First-principles data

| Compound | Symmetry | Case | Theory | Remark | Mean outward relaxation of the nearest neighbours around the defect [angstrom] | Greatest distance moved by any host atom [angstrom] |
|---|---|---|---|---|---|---|
| La4PtSeS2 | P2/m, monoclinic | neutral missing S atom (site 1 of 2), simulation box of 32 atoms | r2SCAN | - | 0.004 | 0.047 |
| BaMg2S3 | Immm, orthorhombic | neutral S antisite on the Mg site, simulation box of 30 atoms | r2SCAN | - | 0.076 | 0.278 |
| Mn2Ga2S5 | P-3m1, trigonal | neutral missing Ga atom, simulation box of 36 atoms | r2SCAN+rVV10 | not the ground state | -0.120 | 0.239 |
| RbTlO | C2/m, monoclinic | neutral missing O atom, simulation box of 36 atoms | r2SCAN | - | -0.091 | 0.198 |
| Ba4Au3Al | Pmm2, orthorhombic | neutral missing Ba atom (site 3 of 4), simulation box of 32 atoms | r2SCAN | - | 0.095 | 0.286 |
| La2RuPt3P4 | P-4m2, tetragonal | neutral missing La atom, simulation box of 30 atoms | r2SCAN | - | -0.020 | 0.084 |
| Ca6GeO8 | Fm-3m, cubic | neutral Ge antisite on the Ca site, simulation box of 30 atoms | HSE06 | - | 0.052 | 0.228 |
| Sn4S3Se2Te3 | P3m1 | neutral S vacancy (site 1 of 3), 36-atom cell | r2SCAN+D3(BJ) | doubtful: a reported test of magnetic order or of stability may not show what is said of it | -0.411 | 1.206 |
| WMoPt2 | P4/mmm, tetragonal | neutral missing Mo atom, simulation box of 32 atoms | r2SCAN | - | -0.023 | 0.050 |
| Mo2RuTe4 | P1, triclinic | neutral Te antisite on the Mo site (site 3 of 4), simulation box of 28 atoms | r2SCAN | - | 0.178 | 0.503 |
| MnNiSTe | R3m, rhombohedral | neutral Mn antisite on the Te site, simulation box of 28 atoms | r2SCAN+rVV10 | doubtful | -0.709 | 0.756 |
| Ba3Au | Cmcm, orthorhombic | neutral missing Ba atom (14-fold site), simulation box of 24 atoms | r2SCAN | - | 0.152 | 0.155 |